DFT results

compound  space group  theory  remark  ω_max(Γ) [cm^-1]
As1 Cl1 Se1  P3m1, no. 156  HSE06+D3  without LO-TO splitting  290
Bi4 La3 Y1  Cmmm, no. 65  DFT (PBEsol)  without LO-TO splitting  146
Sc1 Sn1 Te1  P4/nmm, no. 129  DFT (r2SCAN)  without LO-TO splitting  186
B1 Ga3 P4  P-4m2, no. 115  GFN1-xTB (tight binding)  without LO-TO splitting  575